Calculated properties

compound & space group & case & functional & mean atomic volume [Å³ per atom] \\
\hline
Cu1 Ni1 O2 & No. 98 & +2% biaxial strain in the (100) plane & HSE06 & 10.3 \\
Mg4CdHgSe6 & P1 & - & MACE-MPA-0 (machine-learned potential) & 28.2 \\
Zr2Ir2Al3Ga & Cm & +2% biaxial strain in the (010) plane & GGA-PBEsol & 17.0 \\
Ba2 Bi1 K2 Sb1 & No. 99 & - & GGA-PBEsol & 48.4 \\
ordered Cs2AuP0.5Sb0.5 & No. 38 & - & HSE06 & 39.5 \\
H4 Pd1 Sr2 & No. 139 & - & HSE06 & 15.1 \\
Co6 Si5 Ta1 & No. 65 & at 6 GPa & HISS & 10.5 \\
C1 Si1 Zr2 & No. 194 & +0.5% biaxial strain in the (0001) plane & r²SCAN & 16.3 \\